DFT results

the MgPbSSe(11-20) surface [R3m, No. 160] (4.0 Å thick layer) was studied in HSE06 hybrid DFT, where its electron affinity equals 2.61 eV.